Formula; Symmetry; Case; Theory; Remark; IP [eV]
LiH2N; C2/c; two-dimensional (2D) nanosheet, 3 ML; rVV10; -; 4.46
KCuTe; -; (11-20) film, about 11 Å thick (on the ordered crystal's own axes), with Rb for the outermost K; HISS; -; 4.42
Cd3Zn2S5; C2; (100) slab, 8.9 Å thick film; PBEsol; -; 6.04
NaLi2AsO4; Pmn2_1; (110) slab, 8.4 Å thick film; HISS; -; 7.36
KNa2Sb; Fm-3m; (110) slab, 10.9 Å thick film; HSE06; -; 3.36
Cs2In2As2O; C2/m; (010) slab, 10.8 Å thick film; r²SCAN; -; 3.90
Sb2SeTe2; P-1; two-dimensional (2D) nanosheet, layer number N = 1; r2SCAN+D3(BJ); -; 5.20
HfSn3S4Se4; Cm; two-dimensional (2D) nanosheet, layer number N = 1; TM; -; 6.28
MgHgTe2; Pmn2_1; (100) slab, 6.9 Å thick film; WC; -; 5.21
HgZn2S3; Cmc2_1; (110) slab, 7.6 Å thick film; PBEsol; -; 6.02
CsY2TlSe4; P-6m2; (11-20) surface, 8.3 Å film; r²SCAN; -; 4.63
ScAg2InO4; P-3m1; (10-10) slab, 11.2 Å thick film; r²SCAN; -; 5.56
ZrSnSe4; Imm2; two-dimensional (2D) nanosheet, 2 ML; r2SCAN+rVV10; doubtful; 5.70
Ge; P42/mnm; (101) surface, 9.7 Å film, hydrogen-capped; TASK; -; 5.22
HgZnS2; -; slab cut parallel to the (11-20) plane, ≈8-Å-thick layer with the outermost S substituted by Te, indices in the ordered crystal's lattice basis; PBEsol+D3(BJ); -; 5.45
BaGeOsO6; P312; (11-20) slab, 5.2 Å thick film; r²SCAN; -; 5.82